At the PBEsol level, InGa2AlO6 (space group P1) shows a formation energy of -2.09 eV per atom. At the HSE06 level, V6CoSe2 (space group P-62m) (remark: doubtful: it includes the strain energy of another functional's geometry) shows a formation energy of -0.19 eV per atom. At the r2SCAN+rVV10 level, ReNi2 (space group Cmcm) shows a formation energy of -0.02 eV per atom. At the TM level, Ca2Ir2ZnSi (space group P4mm) (remark: doubtful: it includes the strain energy of another functional's geometry) shows a formation energy of -0.54 eV per atom. At the PBEsol level, ordered Hf1.5Ti1.5In (space group C222) shows a formation energy of -0.15 eV per atom. According to RPA@r2SCAN, LiMgHgP (space group F-43m) has a formation energy of -0.34 eV per atom. According to r²SCAN, In7N3Sb4 (space group R3) has a formation energy of 0.02 eV per atom. According to MACE-MPA-0 (machine-learned potential), Ca2ZnO2Br2 (space group C2/m) has a formation energy of -2.27 eV per atom. At the r²SCAN level, Ti10CdIn (space group C2/m) shows a formation energy of -0.05 eV per atom. At the PBEsol level, LaRuIrB2 (space group I-4m2) shows a formation energy of -0.59 eV per atom. According to r2SCAN+rVV10, SrPt2B2C (space group I4/mmm) has a formation energy of -0.58 eV per atom. At the SCAN+rVV10 level, chalcopyrite In0.5Ga0.5P shows a formation energy of -0.37 eV per atom. At the r²SCAN level, Hf2Ta2Al3 (space group P6/mmm) shows a formation energy of -0.26 eV per atom. According to SevenNet-0 (machine-learned potential), ScBi3As4O16 (space group P2) has a formation energy of -1.54 eV per atom. According to r²SCAN, NaSr2O6I (space group R-3) has a formation energy of -2.01 eV per atom. At the r2SCAN+D3(BJ) level, MgZnSnO4 (space group Imma) (remark: doubtful: it includes the strain energy of another functional's geometry) shows a formation energy of -2.17 eV per atom.